Simulation summary

O32 Ta1 Ti15(100) [#115], Ti3TaO8-terminated, with Ti4O8 beneath
functional: r²SCAN+U
electron work function: 3.69 eV